Computed values

## Bi2GeTe4, two-dimensional structure, strained +1.5% along both in-plane axes
HSE results
remark: doubtful
valence band maximum below the vacuum level: 5.7 eV